[HSE06 on r2SCAN geometries] a-InGaZnO4 at a low density of 4.75 g/cm³, Ga atom (bonded to 4 O; 3.60 Å from the defect) at an O vacancy holding one H (charge -1; as H on metal; the missing O was bonded to 1 In, 1 Ga and 1 Zn; nearest metals Zn at 1.6 Å, Ga at 2.0 Å, In at 2.5 Å, Ga at 3.2 Å and Zn at 3.7 Å) (remark: such values missed their lab check; a learned potential made the glass; metals trap two of the electrons, and in HSE06 such forms are almost never as stable as charge +1): quadrupole coupling C_Q of ⁷¹Ga = -13.4 MHz